First-principles data

Task: estimate the RPBE//rev-vdW-DF2 result for SiO* → O* + Si* on Rh(111).
Answer: activation barrier from the adsorbed reactant 1.40 eV and energy of the transition state relative to the gas-phase reactant -1.09 eV

Q: What does optB88-vdW//rev-vdW-DF2 give for the elementary step CH₂NH₂* → CH₂* + NH₂* on Si-terminated PtSi(011) (b < a < c setting) (remark: the same calculation in rev-vdW-DF2 missed its lab check)?
A: The activation barrier from the adsorbed reactant is 0.69 eV.